formula & space group & theory & result \\
\hline
In3Ti7 & C2/m & r2SCAN & bulk elastic modulus 103 GPa \\
FeCd2Rb3Cl9 & C2/m & r2SCAN+U+rVV10 shifted to the HSE06 gap & refractive index n (λ → ∞) 1.79; high-frequency relative permittivity 3.19; RI at 589 nm 1.82; optical birefringence (λ → ∞) 0.006; birefringence at 589 nm 0.007; Abbe number 29 \\
LaNiO4 & P-1 & r2SCAN+U & 5d-projected electron count per La site in the occupied bands 1.0; occupied La 5d band centre relative to the VBM -3.05 eV; 4f-projected electron count per La site in the occupied bands 0.2; occupied La 4f band centre relative to the VBM -1.86 eV; 3d-projected electron count per Ni site in the occupied bands 8.0; occupied Ni 3d band centre relative to the VBM -3.91 eV \\
Al5Ni2Zr4 & P2/m & r2SCAN & zirconium 4d density of states at the Fermi energy per eV per zirconium atom 0.68; nickel 3d density of states at the Fermi energy per eV per nickel atom 0.39; aluminum 3p density of states at the Fermi energy per eV per aluminum atom 0.24 \\
TaFeKS3 & P2_1/m & r2SCAN & heat of formation -1.16 eV per atom \\
Cu2CaS2 & Pnma & r2SCAN & ⟨V_Bader⟩(Ca) 13.5 Å³; ⟨V_Bader⟩(Cu) 12.7 Å³; ⟨V_Bader⟩(S) 23.0 Å³ \\
Cu2Tl2GeTe4 & Fmm2 & r2SCAN+rVV10 & thallium 6s density of states at the Fermi energy per eV per thallium atom 0.001; thallium 6p density of states at the Fermi energy per eV per thallium atom 0.005; copper 3d density of states at the Fermi energy per eV per copper atom 0.022; germanium 4s density of states at the Fermi energy per eV per germanium atom 0.008; germanium 4p density of states at the Fermi energy per eV per germanium atom 0.002; tellurium 5s density of states at the Fermi energy per eV per tellurium atom 0.001 \\
PdSr2Si & R3m & r2SCAN+rVV10 & shear modulus G 10.2 GPa; tensile modulus 27.1 GPa; Poisson ratio (ν) 0.33; theoretical density 3.93 g/cm³; K 24.1 GPa; universal anisotropy index A^U 5.1 \\
HoOHS & P2_1/m & r2SCAN & volume 15.2 Å³ per atom \\
HfCuGe & Pnma & r2SCAN & interband ε2 at 0.5 eV 37; interband ε2 at 0.75 eV 32; interband ε2 at 1 eV 27; interband ε2 at 1.25 eV 22; interband ε2 at 1.5 eV 19; interband ε2 at 2 eV 19 \\
HgP2 & P4_32_12 & r2SCAN & single-crystal elastic constant C11 92.9 GPa; single-crystal elastic constant C12 46.1 GPa; single-crystal elastic constant C13 47.8 GPa; single-crystal elastic constant C33 111 GPa; single-crystal elastic constant C44 37.1 GPa; single-crystal elastic constant C66 43.6 GPa \\
TaVAl2 & P4/mmm & r2SCAN & ⟨V_Bader⟩(Ta) 21.4 Å³; ⟨V_Bader⟩(V) 12.7 Å³; ⟨V_Bader⟩(Al) 13.8 Å³ \\
UKBr6 & C2/m & r2SCAN+rVV10 shifted to the HSE06 gap & direct absorption onset at α = 1 μm⁻¹ 3.20 eV; calculated onset energy in excess of the band gap Eg 0.43 eV; direct absorption onset at α = 10 μm⁻¹ 3.39 eV; α_direct at λ = 589 nm 0.00 per μm; theoretical maximum power conversion efficiency of a 0.5 μm thick solar cell from direct absorption 2.5 % \\
ordered Au3Ga0.5Al0.5 & I4/mmm & r2SCAN & DOS at the Fermi level 0.34 per eV per atom \\
La4SbTeSe2 & Imma & r2SCAN+rVV10 & Bader partial charge averaged over La sites 1.54 e; Bader partial charge averaged over Sb sites -1.69 e; Bader partial charge averaged over Te sites -1.40 e; Bader partial charge averaged over Se sites -1.53 e \\
GaNi8La3 & R3m & r2SCAN & CIE L* 79; CIE a* 0.00; CIELAB b* (+ yellow, − blue) 2; C* (CIELAB color) 2 \\
Cs2TcI6 & Fm-3m & r2SCAN+rVV10 & MFA critical temperature Tc 24 K; Curie–Weiss temperature -71 K; spin wave (SW) bandwidth WSW 8.2 meV; speed of the fastest magnons 7.1 km/s \\
FeBa2O4 & P2_1/c & r2SCAN+U & net spin moment 0.00 μB/atom \\
HfCe4O10 & R-3m & r2SCAN & Eg (r2SCAN, no SOC) 1.86 eV \\
La2Zn4Al3Sn & P-4m2 & r2SCAN & hyperbolic bandwidth 0.00 eV; average interband contribution to Im(ε) in the 800–2500 nm range 39 \\
Ag2Rh2Ba7 & P-1 & r2SCAN & bulk elastic modulus 18 GPa \\
Na2HgTe2 & Ibam & r2SCAN+rVV10 shifted to the HSE06 gap & refractive index for 589 nm light polarised parallel to the a-axis 3.33; refractive index for 589 nm light polarised parallel to the b-axis 3.52; c-axis refractive index at 589 nm 3.73 \\
Pb3O6S & P2_1/m & r2SCAN+rVV10 & effective mass of electrons 1.30 m₀ \\
IrB & P4/nmm & r2SCAN & interband ε2 at 0.5 eV 9.1; interband ε2 at 0.75 eV 14; interband ε2 at 1 eV 30; interband ε2 at 1.25 eV 36; interband ε2 at 1.5 eV 40; interband ε2 at 2 eV 23 \\